Calculated properties

DFT-LDA gives Zn₄SeTe₃ (I-42m, no. 121) a direction-averaged hole mass mh (harmonic mean) of 0.187 m₀. DFT-LDA predicts that ZrTe (P6₃mc, no. 186) has a structural energy difference relative to the P-6m2 form of 634.6 meV atom⁻¹. SCAN+rVV10 gives Ti2MoAl (P4/mmm) an electronic density of states near the Fermi level (within about 0.2 eV) of 0.612 states/eV per atom and a mean Fermi velocity ⟨vF⟩ of 3.734 10⁵ m/s. evGW0@r2SCAN gives Na2SiSeO6 (R3) a calculated Eg of 6.36 eV.